DFT results

Compound  Symmetry  Method  Calculated energy band gap [eV]
La₄Tl₃  R3̄  r2SCAN  0.00
Cs5RbIn2Bi2As2  Cm  HSE06  0.92